We ran DFT-PBEsol on the (110) surface plane of ordered Hf0.5Zr0.5TiSb (space group I4mm) and found that its γ_surf is 1.56 J/m2. When the (0001) surface of D019 YAl3 (space group P63/mmc) is calculated with DFT-r2SCAN, the γ_surf is 1.40 J/m2. When the (0001) surface plane of SnIn3O6 (space group R-3) is calculated with DFT-r2SCAN, the γ_surf is 0.45 J/m2. When the (111) surface of Cu2HgGeTe3S (space group Cm) is calculated with r2SCAN+rVV10, the γ_surf is 0.48 J/m2. When the (0001) surface plane of InScTm (space group P63/mmc) is calculated with DFT-r2SCAN, the γ_surf is 1.26 J/m2. We ran DFT-r2SCAN on the (110) surface of InV2O5 (space group Cmcm) and found that its γ_surf is 1.03 J/m2. We ran DFT-r2SCAN on the (110) surface plane of AlV (space group P4/mmm) and found that its γ_surf is 1.86 J/m2. We ran DFT-r2SCAN on the (21-31) surface plane of GaSc3O6 (space group R-3) and found that its γ_surf is 1.40 J/m2. When the (010) surface of ZnBeGe2N4 (space group Pc) is calculated with DFT-r2SCAN, the γ_surf is 1.97 J/m2. When the (10-11) surface of Mn3Ge2 (space group R-3m) is calculated with DFT-r2SCAN, the γ_surf is 1.26 J/m2. We ran DFT-r2SCAN on the (101) surface plane of KAsO3 (space group P-1) and found that its γ_surf is 0.23 J/m2. We ran DFT-r2SCAN on the (211) surface plane of NbSiO4 (space group Pmmn) and found that its γ_surf is 1.12 J/m2. When the (101) surface of PrGaTe2 (space group Cmcm) is calculated with r2SCAN+rVV10, the γ_surf is 0.63 J/m2. We ran r2SCAN+U on the (010) surface plane of mullite-type Fe4Bi2O9 and found that its γ_surf is 0.78 J/m2. We ran DFT-r2SCAN on the (310) surface plane of Cu2SiSe2S (space group Cmc21) and found that its γ_surf is 0.27 J/m2. When the (100) surface plane of Al2Sr3Ge4 (space group C2/m) is calculated with DFT-r2SCAN, the γ_surf is 0.71 J/m2. We ran r2SCAN+rVV10 on the (112) surface plane of GaZn2Hf (space group P4/mmm) and found that its γ_surf is 2.05 J/m2. We ran DFT-r2SCAN on the (131) surface plane of Ti2ZrSb (space group Cmcm) and found that its γ_surf is 1.51 J/m2. We ran DFT-r2SCAN on the (102) surface plane of IrFe6Si (space group P4/mmm) and found that its γ_surf is 2.42 J/m2. When the (02-21) surface plane of MoYF6 (space group R-3) is calculated with DFT-r2SCAN (remark: may be polar), the γ_surf is 0.87 J/m2. We ran DFT-r2SCAN on the (10-1) surface plane of monoclinic WZnSr2O6 and found that its γ_surf is 1.02 J/m2. When the (10-12) surface of theta-Ni2Si (space group P63/mmc) (no spin) is calculated with DFT-PBEsol, the γ_surf is 2.08 J/m2. When the (010) surface of SrLaZnRuO6 (space group Pc) is calculated with DFT-r2SCAN, the γ_surf is 1.23 J/m2. We ran DFT-r2SCAN on the (211) surface plane of Bi3Pd12Mn (space group Im-3m) and found that its γ_surf is 1.27 J/m2.